Simulation summary

- a-HfO2 (6.7 OH/nm²), butanal adsorbed, 1.19 nm² surface unit cell: transition-state theory on HSE06-D3(BJ)//r2SCAN+rVV10 (remark: not checked against measurements; one patch of a glass that a learned potential made) Arrhenius activation energy of molecular desorption (250 °C) 1.12 eV, log10 of the rate constant of molecular desorption in s⁻¹ (150 °C) 4.5, log10 of the rate constant of molecular desorption in s⁻¹ (250 °C) 7.0, log10 of the rate constant of molecular desorption in s⁻¹ (350 °C) 8.7, log10 of the rate constant of molecular desorption in s⁻¹ (450 °C) 9.9
- Cu2O(100) surface bearing 5.6 bridging OH groups per nm², representing the native oxide of copper, tetrakis(dimethylamido)hafnium adsorbed on a full inhibitor layer of 3-hexyne (bound by hexyne + H* → C6H11*; 2.8 per nm²), less one molecule per cell,, 1.43 nm² surface unit cell: transition-state theory on HSE06-D3(BJ)//r2SCAN+rVV10 (remark: not checked against measurements; with estimated vibrations) Arrhenius activation energy of molecular desorption (250 °C) 0.78 eV, log10 of the rate constant of molecular desorption in s⁻¹ (150 °C) 9.8, log10 of the rate constant of molecular desorption in s⁻¹ (250 °C) 11.6, log10 of the rate constant of molecular desorption in s⁻¹ (350 °C) 12.8
- bare TiN(100), (2,4-dimethylpentadienyl)(ethylcyclopentadienyl)ruthenium adsorbed on a full inhibitor layer of 3-hexyne (bound by hexyne → C6H9* + ½ H2; 2.8 per nm²), less one molecule per cell,, 1.78 nm² cell: transition-state theory on r2SCAN+rVV10 (remark: not checked against measurements; its electronic state is in doubt; with estimated vibrations) Arrhenius activation energy of molecular desorption (250 °C) 0.89 eV, log10 of the prefactor of molecular desorption in s⁻¹ (250 °C) 18.9, log10 of the rate constant of molecular desorption in s⁻¹ (150 °C) 8.3, log10 of the rate constant of molecular desorption in s⁻¹ (250 °C) 10.4, log10 of the rate constant of molecular desorption in s⁻¹ (350 °C) 11.7
- bare Si(100), with buckled dimers (p(2×2)), PH3 adsorbed, 1.18 nm² cell: transition-state theory on optB88-vdW//r2SCAN+rVV10 (remark: not checked against measurements) Arrhenius activation energy of molecular desorption (250 °C) 1.02 eV, log10 of the rate constant of molecular desorption in s⁻¹ (150 °C) 3.4, log10 of the rate constant of molecular desorption in s⁻¹ (250 °C) 5.8, log10 of the rate constant of molecular desorption in s⁻¹ (350 °C) 7.3, log10 of the rate constant of molecular desorption in s⁻¹ (450 °C) 8.4
- AlN(0001), with NH2 on three in four of the top Al atoms and NH3 on the rest, 3-hexyne adsorbed, 1.00 nm² cell: transition-state theory on optB88-vdW//r2SCAN+rVV10 (remark: not checked against measurements; the polar slab has an unscreened field) Arrhenius activation energy of molecular desorption (250 °C) 0.55 eV, log10 of the rate constant of molecular desorption in s⁻¹ (150 °C) 10.1, log10 of the rate constant of molecular desorption in s⁻¹ (250 °C) 11.4, log10 of the rate constant of molecular desorption in s⁻¹ (350 °C) 12.2, log10 of the rate constant of molecular desorption in s⁻¹ (450 °C) 12.8
- bare Ru(0001) slab, H2O adsorbed on a full inhibitor layer of butanal (bound by butanal → C4H7O* + ½ H2; 3.8 per nm²), 1.57 nm² surface unit cell: transition-state theory on r2SCAN+rVV10 (remark: this method missed its lab check on layers' densities and losses; includes a rearrangement of the surface) Arrhenius activation energy of molecular desorption (250 °C) 0.47 eV, log10 of the prefactor of molecular desorption in s⁻¹ (250 °C) 16.8, log10 of the rate constant of molecular desorption in s⁻¹ (150 °C) 11.2, log10 of the rate constant of molecular desorption in s⁻¹ (250 °C) 12.3, log10 of the rate constant of molecular desorption in s⁻¹ (350 °C) 13.0
- bare W(110), NH3 adsorbed on a full inhibitor layer of aniline (bound by aniline → C6H6N* + ½ H2; 2.0 per nm²), 1.48 nm² cell: transition-state theory on optB88-vdW//r2SCAN+rVV10 (remark: r2SCAN+rVV10 missed its lab check on layers' densities and losses; the reference surface relaxed to a lower form) Arrhenius activation energy of molecular desorption (250 °C) 0.58 eV, log10 of the rate constant of molecular desorption in s⁻¹ (150 °C) 9.6, log10 of the rate constant of molecular desorption in s⁻¹ (250 °C) 10.9, log10 of the rate constant of molecular desorption in s⁻¹ (350 °C) 11.8, log10 of the rate constant of molecular desorption in s⁻¹ (450 °C) 12.4
- NH2/NH-terminated amorphous Si3N4 (4.3 NH2/nm², 4.3 NH/nm²), dicarbonyl(cyclopentadienyl)(ethyl)ruthenium adsorbed on a full inhibitor layer of acetylacetone (enol) (bound by Hacac + NH2* → C5H7O2* + NH3; 3.4 per nm²), 1.16 nm² surface unit cell: transition-state theory on optB88-vdW//r2SCAN+rVV10 (remark: not checked against measurements; one patch of a glass that a learned potential made; the slab has a lower form; with estimated vibrations) Arrhenius activation energy of molecular desorption (250 °C) 0.72 eV, log10 of the rate constant of molecular desorption in s⁻¹ (150 °C) 9.4, log10 of the rate constant of molecular desorption in s⁻¹ (250 °C) 11.0, log10 of the rate constant of molecular desorption in s⁻¹ (350 °C) 12.1
- methylated amorphous SiO2 (a model of SiOCH), with 2.8 Si-CH3 and 1.4 OH per nm², bis(ethylcyclopentadienyl)ruthenium adsorbed on a full inhibitor layer of HCOOH (bound by HCOOH + OH* → CHO2* + H2O; 1.4 per nm²), 1.45 nm² cell: transition-state theory on optB88-vdW//r2SCAN+rVV10 (remark: not checked against measurements; one patch of a glass that a learned potential made; the slab may have a lower form; with estimated vibrations) Arrhenius activation energy of molecular desorption (250 °C) 0.80 eV, log10 of the rate constant of molecular desorption in s⁻¹ (150 °C) 8.7, log10 of the rate constant of molecular desorption in s⁻¹ (250 °C) 10.6, log10 of the rate constant of molecular desorption in s⁻¹ (350 °C) 11.8
- a-Al2O3 (7.2 OH/nm²), bis(tert-butylimido)bis(dimethylamido)molybdenum adsorbed on a full inhibitor layer of butylphosphonic acid (bound by BuPO3H2 + OH* → PC4H10O3* + H2O; 5.4 per nm²), less one molecule per cell,, 1.11 nm² surface unit cell: transition-state theory on r2SCAN+rVV10 (remark: not checked against measurements; crowded by its periodic images; one patch of a glass that a learned potential made; the reference layer relaxed to a lower form; the slab has a lower form; with estimated vibrations) Arrhenius activation energy of molecular desorption (250 °C) 0.80 eV, log10 of the prefactor of molecular desorption in s⁻¹ (250 °C) 19.7, log10 of the rate constant of molecular desorption in s⁻¹ (150 °C) 10.1, log10 of the rate constant of molecular desorption in s⁻¹ (250 °C) 12.0
- a-TiO2 (4.1 OH/nm²), MoO2Br2 adsorbed, 1.46 nm² surface unit cell: transition-state theory on optB88-vdW//r2SCAN+rVV10 (remark: not checked against measurements; one patch of a glass that a learned potential made) Arrhenius activation energy of molecular desorption (250 °C) 1.09 eV, log10 of the rate constant of molecular desorption in s⁻¹ (150 °C) 5.5, log10 of the rate constant of molecular desorption in s⁻¹ (250 °C) 8.0, log10 of the rate constant of molecular desorption in s⁻¹ (350 °C) 9.7, log10 of the rate constant of molecular desorption in s⁻¹ (450 °C) 10.9
- amorphous Si2N2O surface terminated with 1.7 NH2, 3.4 OH and 3.4 NH groups per nm², SnCl4 adsorbed, 1.18 nm² surface unit cell: transition-state theory on rev-vdW-DF2//r2SCAN+rVV10 (remark: not checked against measurements; one patch of a glass that a learned potential made; the slab has a lower form) Arrhenius activation energy of molecular desorption (250 °C) 0.98 eV, log10 of the rate constant of molecular desorption in s⁻¹ (150 °C) 6.7, log10 of the rate constant of molecular desorption in s⁻¹ (250 °C) 9.0, log10 of the rate constant of molecular desorption in s⁻¹ (350 °C) 10.5, log10 of the rate constant of molecular desorption in s⁻¹ (450 °C) 11.5
- wurtzite-structure (B4) CoO(0001) with 5.7 bridging OH per nm², standing in for the native oxide of cobalt, HfCl4 adsorbed on a full inhibitor layer of acetylacetone (enol) (bound by Hacac + OH* → C5H7O2* + H2O; 2.8 per nm²), 1.40 nm² surface unit cell: transition-state theory on optB88-vdW//r2SCAN+rVV10 (remark: not checked against measurements; this method nearly closes the oxide's gap; with estimated vibrations) Arrhenius activation energy of molecular desorption (250 °C) 2.11 eV, log10 of the rate constant of molecular desorption in s⁻¹ (150 °C) -7.2, log10 of the rate constant of molecular desorption in s⁻¹ (250 °C) -2.4, log10 of the rate constant of molecular desorption in s⁻¹ (350 °C) 0.9
- amorphous MoO3 with 4.1 OH per nm² (a model of molybdenum's native oxide), MoO2Cl2 adsorbed, 1.46 nm² cell: transition-state theory on optB88-vdW//r2SCAN+rVV10 (remark: not checked against measurements; one patch of a glass that a learned potential made) Arrhenius activation energy of molecular desorption (250 °C) 0.84 eV, log10 of the rate constant of molecular desorption in s⁻¹ (150 °C) 7.6, log10 of the rate constant of molecular desorption in s⁻¹ (250 °C) 9.5, log10 of the rate constant of molecular desorption in s⁻¹ (350 °C) 10.8, log10 of the rate constant of molecular desorption in s⁻¹ (450 °C) 11.7
- bare Cu(111), trimethylamine adsorbed, 0.88 nm² cell: transition-state theory on rev-vdW-DF2//r2SCAN+rVV10 (remark: this method missed its lab check on desorption) Arrhenius activation energy of molecular desorption (250 °C) 0.69 eV, log10 of the rate constant of molecular desorption in s⁻¹ (150 °C) 8.3, log10 of the rate constant of molecular desorption in s⁻¹ (250 °C) 9.9, log10 of the rate constant of molecular desorption in s⁻¹ (350 °C) 11.0, log10 of the rate constant of molecular desorption in s⁻¹ (450 °C) 11.7
- bare Mo(110), MoOF4 adsorbed on a full inhibitor layer of bis(dimethylamino)dimethylsilane (bound by SiMe2(NMe2)2 → SiC6H17N2* + ½ H2; 2.0 per nm²), 1.54 nm² cell: transition-state theory on r2SCAN+rVV10 (remark: not checked against measurements; the inhibitors move aside, over an unknown barrier; with estimated vibrations) Arrhenius activation energy of molecular desorption (400 °C) 3.90 eV, log10 of the prefactor of molecular desorption in s⁻¹ (400 °C) 17.2, log10 of the rate constant of molecular desorption in s⁻¹ (250 °C) -20.4, log10 of the rate constant of molecular desorption in s⁻¹ (400 °C) -12.0, log10 of the rate constant of molecular desorption in s⁻¹ (550 °C) -6.7
- native oxide of tungsten, modeled as amorphous WO3 with 4.1 OH per nm², RuO4 adsorbed, 1.46 nm² surface unit cell: transition-state theory on r2SCAN+rVV10 (remark: not checked against measurements; one patch of a glass that a learned potential made) Arrhenius activation energy of molecular desorption (250 °C) 0.57 eV, log10 of the prefactor of molecular desorption in s⁻¹ (250 °C) 15.7, log10 of the rate constant of molecular desorption in s⁻¹ (150 °C) 8.8, log10 of the rate constant of molecular desorption in s⁻¹ (250 °C) 10.1, log10 of the rate constant of molecular desorption in s⁻¹ (350 °C) 11.0, log10 of the rate constant of molecular desorption in s⁻¹ (450 °C) 11.6
- a-Ta2O5 (4.7 OH/nm²), aniline adsorbed, 1.27 nm² surface unit cell: transition-state theory on ωB97M-V//r2SCAN+rVV10 (remark: not checked against measurements; one patch of a glass that a learned potential made; the slab has a lower form) Arrhenius activation energy of molecular desorption (250 °C) 1.45 eV, log10 of the rate constant of molecular desorption in s⁻¹ (150 °C) 0.7, log10 of the rate constant of molecular desorption in s⁻¹ (250 °C) 4.0, log10 of the rate constant of molecular desorption in s⁻¹ (350 °C) 6.3, log10 of the rate constant of molecular desorption in s⁻¹ (450 °C) 7.8